DFT results

AlFeLa4 (P-1, no. 2); r2SCAN; La 5d partial density of states at the Fermi level per eV per La atom: 0.76; La 4f partial density of states at the Fermi level per eV per La atom: 0.095; Fe 3d partial density of states at the Fermi level per eV per Fe atom: 0.64; Al 3p partial density of states at the Fermi level per eV per Al atom: 0.43
Sr2Pd3AuSb4 (P-4m2); r2SCAN; Sr 4d partial density of states at the Fermi level per eV per Sr atom: 0.26; Pd 4d partial density of states at the Fermi level per eV per Pd atom: 0.25; Au 5d partial density of states at the Fermi level per eV per Au atom: 0.12; Sb 5s partial density of states at the Fermi level per eV per Sb atom: 0.043; Sb 5p partial density of states at the Fermi level per eV per Sb atom: 0.44
AlSnTi2 (I-4m2, no. 119); r2SCAN; Ti 3d partial density of states at the Fermi level per eV per Ti atom: 1.03; Al 3p partial density of states at the Fermi level per eV per Al atom: 0.14; Sn 5s partial density of states at the Fermi level per eV per Sn atom: 0.010; Sn 5p partial density of states at the Fermi level per eV per Sn atom: 0.11
BaAg2SnAs (I4mm); r2SCAN+rVV10; Ba 5d partial density of states at the Fermi level per eV per Ba atom: 0.24; Ag 4d partial density of states at the Fermi level per eV per Ag atom: 0.055; Sn 5s partial density of states at the Fermi level per eV per Sn atom: 0.029; Sn 5p partial density of states at the Fermi level per eV per Sn atom: 0.54; As 4s partial density of states at the Fermi level per eV per As atom: 0.023; As 4p partial density of states at the Fermi level per eV per As atom: 0.20